{"formula": "H-decorated V_O near the interface between amorphous HfO₂ and monolayer WS₂", "case": "1.1 Å into the amorphous HfO2 from interface 1", "xc": "HSE06+D3(BJ)", "remark": "one site in one model; the defect moves or rebonds away from this site; a lower structure may be missing; the passivant doesn't stay bonded at the defect; includes a wider rearrangement of the stack; not checked against measurements", "binding energy (positive if bound) relative to interstitial H 5.6 Å into the amorphous HfO2 (Fermi level at the VBM of monolayer WS2) [eV]": -0.25, "binding energy (positive if bound) relative to interstitial H 5.6 Å into the amorphous HfO2 (Fermi level at mid-gap of monolayer WS2) [eV]": -0.25}